DFT results

compound, symmetry, system, functional, remark, result
orthorhombic CaCl2, Pnnm, "(010) surface, 6.5 Å film", r²SCAN+D3(BJ), -, ionization potential 8.1 eV
NiAgSrAs2 (100), I-4m2, film thickness 6.4 Å, PBE, doubtful: it includes the strain energy of another functional's geometry, surface formation energy 0.7 J/m^2
CuAlNCl, P3m1, "(11-20) surface, 4.9 Å film", PBE+D3, -, electron affinity 3.9 eV
nickel bromide, R-3m, "ultrathin sheet, number of layers: 2", rVV10, -, energy of cleavage 0.3 J/m^2